DFT results

Q: What does GFN1-xTB (tight binding) give for ordered Si0.4375Ge0.5625 (P3m1, No. 156)?
A: The average volume per atom is 23 A^3/atom.

Q: What does r2SCAN give for Th4Si3GeSe4 (C2/m, No. 12)?
A: The average volume per atom is 24 A^3/atom.